Computed values

| compound | symmetry | case | functional | remark | result |
|---|---|---|---|---|---|
| oxygen vacancy (V_O) in low-density amorphous InGaZnO₄ (ρ = 4.75 g/cm³) | - | 168-atom sample no. 4 | DFT-r2SCAN | a learned potential made the glass; not checked against measurements; the RPA puts such levels lower in energy; corrected for the glass's own relaxation | thermodynamic (+2/0) level measured downwards from the conduction band minimum, with the site optimized separately for each charge state -0.04 eV |
| Ru | P6₃/mmc | ledge along [12̄10] characteristic of vicinal planes tilted towards (101̄0) from the (101̄1) face, unreconstructed, terrace ending in a close pair of planes, one layer high, from the vicinal (40-43) surface with terraces 18.2 Å wide, lowest-energy edge termination in PBEsol, whose least coordinated atom is Ru with 8 neighbours | DFT-PBEsol | the same calculation in r2SCAN+rVV10 missed its lab check; depends on the convention for the terraces' area, here their perpendicular projection | step energy per repeat unit along the edge 296 meV; step line energy 110.3 meV/Å |
| PF₃ adsorbed on the Al/Co-terminated CoAl(110) surface | - | - | rev-vdW-DF2 | this method missed its lab check | adsorption energy, with more negative values meaning stronger binding -1.94 eV; ΔEf (vs. HF(g), PH₃(g), H₂(g)) -3.34 eV |
| amorphous SiO₂ bearing 4.1 silicon-bound CH₃ groups per square nanometer | - | O atom (in C5H8O2; bonded to C, and to Si of the surface) of reacted acetylacetone (enol) (turned into C6H11O2 (with CH3 from the slab, on Si)), coverage 0.69 per nm² | PBEsol ΔSCF on r²SCAN+rVV10 geometries | not checked against measurements; one small patch, and a learned potential made the glass; other products may be lower | O 1s XPS chemical shift from O bound to C in gas-phase acetylacetone (Hacac) 0.29 eV |
| m-HfO₂ | - | N_O-Si_Hf associate, charge +2, spin 1/2, on the O site with 3 Hf at a mean 2.08 Å, about C1 symmetry, nucleus: O with 3 Hf at 2.04 to 2.13 Å, 2.66 Å from the atom with the most spin | r²SCAN on HSE06 geometries | in a test radical the isotropic part was over 25% off the all-electron value | isotropic part of the ¹⁷O hyperfine tensor -3.68 MHz; anisotropic ¹⁷O hyperfine coupling constant b (A∥ = a + 2b) -2.21 MHz |
| β-Si₃N₄ | - | Mg_Si defect | DFT-r2SCAN | - | QTAIM charge of the Mg atom with the defect in the -1 charge state 1.70 e; QTAIM charge of the Mg atom with the defect in the -2 charge state 1.70 e |
| freestanding (1̄11)-oriented monoclinic ZrO₂ (P21/c) thin film with a thickness of 6 cation layers | - | bare | PBEsol on r²SCAN+rVV10 geometries | not checked against measurements | surface formation energy (mean of both faces) 1.08 J/m2; energy measured from that of the bulk P21/c monoclinic structure 249.5 meV per cation; size of the vacuum-level shift from one face to the other 0.00 eV |
| 3-layer stack of BN in Ab Ca Ab stacking | - | sites lettered from the bottom, anions in capitals | r²SCAN+rVV10 | not checked against measurements | proportion of the conduction-band-edge state localised in layer 2 from the bottom 44 %; proportion of the conduction-band-edge state localised in layer 3 from the bottom 28 % |
| H interstitial in amorphous In-Ga-Zn-O (In:Ga:Zn = 2:1:1) | - | - | DFT-HSE06 | a learned potential made the glass; not checked against measurements; the RPA puts such levels lower in energy | std. dev. over samples of the (+1/-1) CTL (lowest-energy site per charge state, hydride sites only at charge -1) 0.11 eV |
| Sc:ZrO₂, tetragonal P42/nmc, 6.25% cation-site substitution with 1.56% compensating and 1.56% additional uncompensated O-site vacancies | - | stress-free, one quasi-random Zr30Sc2O62 cell | DFT-HSE06 | not checked against measurements | theoretical Eg (counting any defect levels) 2.14 eV |
| perovskite BaTiO₃:Sn (1 Sn_Ti per 8 f.u.) | - | stress-free, space group R3m, pseudocubic axes a ≤ b ≤ c | DFT-PBEsol | not checked against measurements; the cell is polar, so this may be a frozen ferroelectric's response; includes local shifts around the defects | point-charge polarization with formal ionic charges 19.4 μC/cm² |
| amorphous In-Ga-Zn oxide (In:Ga:Zn = 2:1:2) | - | O atom (bonded to 3 In and 1 Zn; 3.48 Å from the defect) at an O vacancy holding two H (charge 0; as two H on metals; the missing O was bonded to 2 In and 2 Zn; nearest metals In at 2.2 Å, In at 2.2 Å, Zn at 2.6 Å, Zn at 3.1 Å and In at 3.7 Å) | LAK on r²SCAN geometries | such values missed their lab check; a learned potential made the glass | ¹⁷O quadrupole coupling constant (C_Q) -2.56 MHz |
| gaseous GeMe(OH)2 | - | name: dihydroxo(methyl)germanium | ωB97M-V//ωB97X-D3(BJ) | - | weight of Ge-centered 4p orbitals in the vertical-ionization hole orbital 36 %; weight of O-centered 2p orbitals in the vertical-ionization hole orbital 22 %; weight of Ge-centered 4s orbitals in the vertical-ionization hole orbital 20 %; weight of C-centered 2p orbitals in the vertical-ionization hole orbital 11 %; share of the vertical-ionization hole orbital not accounted for by the isolated atoms' occupied shells 6 %; rms radius of the hole orbital for vertical ionization 1.8 Å |
| displacement of H₂O from [Fe(H₂O)₆]³⁺ by C₂H₇NO to form [Fe(C₂H₇NO)(H₂O)₅]³⁺ in aqueous solution | - | ligand, in any protonation state: ethanolamine | ωB97M-V/SMD//B3LYP-D4 with 12 explicit outer waters | this method missed its lab check; the method's mean absolute error on like measurements is 1.8 log units | lg K for complex formation at 25 °C 5.6; standard Gibbs free energy of reaction at 25 °C -31.9 kJ mol⁻¹ |
| CH₂NCH* -> CH₂NC* + H* on IrSi(011) with Si termination, in the b < a < c setting | - | - | r²SCAN+rVV10//rev-vdW-DF2 | the same calculation in rev-vdW-DF2 missed its lab check | intrinsic activation energy of the surface step, from the adsorbed reactant 0.79 eV |
| pristine TiN(100) | - | reaction WCl5 → WCl4* + Cl* at a full inhibitor layer of acetylacetone (enol) (bound by Hacac → C5H7O2* + ½ H2; 3.4 per nm²), less one molecule per cell,, 1.78 nm² cell, gas at 10 Pa | transition-state theory on rev-vdW-DF2//r²SCAN+rVV10 | not checked against measurements; from a constrained structure, not a true saddle; with estimated vibrations | Arrhenius Ea of the reaction from the adsorbed state at 400 °C 0.08 eV; log10 of the rate constant from the adsorbed state in s⁻¹ at 400 °C 12.6; log10 of the reactive sticking coefficient at 400 °C 0.0 |
| K on free-standing 1L h-BN with a V_B whose 3 under-coordinated rim atoms are replaced by O | - | - | rev-vdW-DF2 on r²SCAN+rVV10 geometries | the same calculation in r2SCAN+rVV10 missed its lab check | binding energy at the most stable site, relative to the free atom (positive = bound) 0.49 eV; relative energy of the permeation transition state (reference: isolated atom) 5.69 eV; energy of the most strongly bound site measured from the adatom state on the pristine sheet -0.27 eV; energy at the top of the pass-through path measured from the adatom state on the pristine monolayer 5.91 eV |
| wurtzite CoO(0001) with 5.7 bridging OH per nm² (a model of cobalt's native oxide) | - | reaction C6H6N* + H* → aniline at a full inhibitor layer of aniline (bound by aniline + OH* → C6H6N* + H2O; 3.6 per nm²), 1.40 nm² cell | transition-state theory on rev-vdW-DF2//r²SCAN+rVV10 | r2SCAN+rVV10 missed its lab check on layers' densities and losses; a lower path may exist; this method nearly closes the oxide's gap | Arrhenius Ea,fwd at 250 °C 0.65 eV; base-10 logarithm of the forward rate constant in s⁻¹ at 250 °C 6.4; log10(k_rev/s⁻¹) at 250 °C 10.3 |
| pair of neutral Mn and Cu atoms in vacuum | - | lowest electronic state found, spin-unrestricted | scalar-relativistic MP2 | less sure, as one determinant describes the pair poorly; unlike r2SCAN's | net number of unpaired electrons at 0.5 Å 4; net number of unpaired electrons at 1.1 Å 0.00 |
| substitutional In impurity at a lattice site 2.2 Å beneath the (111) surface of Rh | - | - | r²SCAN+rVV10 on rescaled rev-vdW-DF2 geometries | the same calculation in rev-vdW-DF2 missed its lab check on pure metals; the slab may have a lower magnetic state | ΔE for host + InH₃(g) → host with In in place of one Rh + 3/2 H₂(g) + Rh(s) -2.56 eV; energy change on moving the impurity to this site from an equivalent site 4.3 Å below the surface -0.28 eV |
| H-covered Si(001)-2×1 with rebonded SB steps | - | reaction SnCl4(g) + H* → SnCl3* + HCl(g) (exchange with a surface group; the two bonds swap partners) at a surface Si atom that is rebonded to a step, 4.73 nm² cell | rev-vdW-DF2//r²SCAN+rVV10 | not checked against measurements | adsorption energy prior to reaction, negative for binding -0.45 eV; E(separated products) − E(separated reactants) -0.46 eV |
| the gas-phase dissociative ionization e⁻ + PtCl2(CO)2 → PtCl(CO)2⁺ + Cl + 2 e⁻ | - | - | r²SCAN-D4//ωB97X-D3(BJ) | not checked against measurements | thermochemical threshold Eth(0 K) 11.88 eV |
| AbA BcB-stacked WSe₂ bilayer at 0° twist | - | at -2% biaxial strain, sites lettered from the bottom, anions in capitals | optB86b-vdW | not checked against measurements; sensitive to the choice of valence shells | interlayer separation measured between the facing planes of atoms 3.238 Å |
| Al2Ca | Fd-3m | randomly placed Ca atoms on Al sites, 5.9 per 100 lattice sites, or 9% of the Al sites | DFT-PBEsol | - | root mean square deviation (RMSD) of atomic positions from the lattice sites 0.12 Å; largest principal strain against the perfect crystal at equal volume (in any cell, uncertain by up to 2 points) 0.2 % |
| heavily gallium-doped Si₃Ge (P-4m2) with 12.5% germanium-site substitution (1.5×10²¹ cm⁻³) | - | ordered alloy, periodic array of neutral dopants, at the undoped r2SCAN lattice, no spin-orbit coupling | TASK on r²SCAN geometries | the same calculation in HSE06 missed its lab check | theoretical hole-induced band gap change in the pristine host (jellium model, equal carrier density) 0.034 eV; hole optical mass in the jellium-doped pure host at equal carrier density 0.345 mₑ; bare plasma energy of the undoped host with the same number of holes in jellium 2.45 eV |
| non-polar orthorhombic (Pbcn) HfO2 with N on 6.25% of the anion sites and compensating vacancies on 3.12% of the O sites | - | stress-free, Hf32O58N4 cell | DFT-r2SCAN | not checked against measurements | energy difference from the polar Pca2_1 phase, E − E(Pca2_1) 93.6 meV per formula unit |
| diamond (C) | - | Al_C defect, charge -1 | DFT-PBEsol | - | isotropic on-site force constant of Al 41.6 eV/Å² |
| HfSi | Pnma | off-center O on Si's site | LAK + defect scattering theory | not checked against measurements; only the initial slope, as a whole at.% may add far less; spin-orbit coupling would change it | isotropic average of the dilute-limit defect resistivity per at.% 43.2 μΩ cm per at.% |
| AlN | - | Pt_Al defect, neutral, 3 unpaired electrons, 1e20 defects/cm³, 300 K, relaxation-time approximation | r²SCAN + T-matrix and Boltzmann transport | this method missed its lab check; leaves out scattering by the defect's spin or reorientation | phonon frequency at 50% cumulative lattice thermal conductivity 6.7 THz; phonon mean free path (MFP) at which cumulative κ reaches 50% of the total 70 nm |
| pair of neutral Ca and Ga atoms in vacuum | - | lowest electronic state found, positive if the Ga end is positive | scalar-relativistic r²SCAN | - | dipole moment at R = 0.5 Å -3.26 D; dipole moment at R = 0.6 Å -3.22 D; dipole moment at R = 0.7 Å -3.88 D; dipole moment at R = 0.8 Å -4.43 D; dipole moment at R = 0.9 Å -4.91 D; dipole moment at R = 1 Å -5.25 D |
| CoSi | P2₁3 | free-standing (100) slab, 0.44 nm thick,, 8 atomic layers, both faces Co/Si-terminated and cut 1.32 Å above the next Co/Si layer, 300 K, current along the less conductive in-plane <100> axis | PBEsol on rescaled r²SCAN geometries | not checked against measurements; functionals differ widely on its moments | ballistic conductance per width G/W at -0.2 eV relative to the Fermi level 2.92 G₀/nm; ballistic conductance per width G/W at -0.1 eV relative to the Fermi level 3.28 G₀/nm; ballistic conductance per width G/W at +0.1 eV relative to the Fermi level 2.74 G₀/nm; ballistic conductance per width G/W at +0.2 eV relative to the Fermi level 2.50 G₀/nm |
| amorphous hydrogenated silicon nitride (SiN:H) with 20 atomic percent hydrogen (simulation cell Si₄₄N₆₂H₂₆) | - | one H2 molecule, at one cell's lowest site, centred 2.02 Å from the nearest atom of the undisturbed glass, closest contact H to H 2.01 Å, at rest | r²SCAN+rVV10 | the glass is a bond-switching model | overall charge on the molecule by Bader partitioning -0.02 e; molecular bond length 0.750 Å; max. glass-atom displacement 0.14 Å; strain energy of the glass network 0.01 eV |